Simulation summary

compound  symmetry  case  theory  remark  result
AsLa2Ni2P(11-20)  #187  6.1 Å film  HSE06  doubtful: this k-mesh is coarse for a metal  ionization energy 3.5 eV
NaAg3ZrSe3S  R3m  -  HSE06  -  θD from the mean sound velocity 175.2 K
CaGePt(001)  #198  12.9 Å film  PBEsol  -  electronic DOS in a window of about ±0.2 eV centered on the Fermi energy 0.469 states/eV per atom
Sr2CaP2O8  R-3m  As substituting for P, 1 in 8  HSE06  doubtful: it includes the strain energy of another functional's geometry  ΔE_sub 4.5 eV
MgO6Sn4Zn  #8  ultrathin sheet, 1 layer  HSE06+D3  -  effective mass of electrons 0.87 m0
Ca2PPt  -  thin film exposing the (010) face, about 9 Å thick (on the ordered crystal's own axes), with Ba for the outermost Ca  LDA  -  vacuum work function 2.7 eV
digallium pentatelluride (Ga2Te5)  #87  Zn at the Ga position, 6.25% Zn  r2SCAN  -  unit-cell parameter a 8.107 Å; c-axis lattice parameter 6.934 Å; average of the 4 shortest interatomic distances from the doping site 2.667 Å; relative change in mean atomic volume -0.833 %
Ni3CuAl4  Im-3m  Cd substituting for Al, 1 in 16  PBEsol  -  electronic DOS in a window of about ±0.4 eV centered on the Fermi energy 0.368 states/eV per atom
Sc2Pd2Ga  Immm  (100) surface, 8.5 Å film  r2SCAN+SOC  -  vacuum work function 4.1 eV
Br5IMg2Mn  #8  -  r2SCAN+rVV10  -  average distance from I to its 3 nearest neighbors 2.867 Å; average distance from Br to its 3 nearest neighbors 2.686 Å
ordered LaIn0.5Ga0.5(110)  #225  8.1 Å film  rev-vdW-DF2  doubtful: it includes the strain energy of another functional's geometry  surface energy per unit area 1.0 J m⁻²
SrPb4Se5  Immm  -  r2SCAN  -  harmonic mean of the directional hole effective masses 0.216 m0
AgAl(001)  #11  6.6 Å film  HSE06  doubtful: it includes the strain energy of another functional's geometry  surface energy per unit area 0.8 J m⁻²
CoGaMn(110)  #107  6.3 Å film  PBEsol  -  surface energy per unit area 1.6 J m⁻²
As2NiRb2(100)  #63  6.8 Å film  r2SCAN  -  calculated Eg 0.3 eV
Ge7S3Se4  #8  neutral Se-on-S antisite defect (site 1 of 3), 42-atom cell, from the pure elements  HSE06  doubtful: it includes the strain energy of another functional's geometry  defect formation enthalpy ΔHf 0.0 eV
Rh2Ir5Pt  C222  -  HSE06  -  V/N 14 A^3/atom
Cu2GaLa2(100)  #71  6.4 Å film  MACE-MPA-0 (machine-learned potential)  -  surface energy per unit area 0.9 J m⁻²
LaPtAuGa2  P4/nmm  -  HSE06  doubtful: it includes the strain energy of another functional's geometry  E_form -1.0 eV per atom
Ag2GaGeSr  #107  -  HSE06  doubtful: it includes the strain energy of another functional's geometry  E_form -0.3 eV per atom
Rh4BiP3S4  R3  -  r2SCAN  -  harmonic mean of the directional hole effective masses 0.558 m0; median optical excitation energy 3.149 eV; mixing energy relative to RhBiS and RhPS in the P213 structure 92.82 meV/atom
Mo2Pt5Rh2(001)  #12  15.6 Å film  PBEsol  -  vacuum work function 5.1 eV
S5Sb8SeTe6  #8  -  r2SCAN+D3(BJ)  doubtful: it includes the strain energy of another functional's geometry  mixing energy relative to Sb4Se3Te3 and Sb4S3Te3 in the R3m structure -2.683 meV/atom
MgHf4Zr5  P4/mmm  (101) surface, 9.3 Å film  r2SCAN+rVV10+SOC  -  calculated Eg 0.0 eV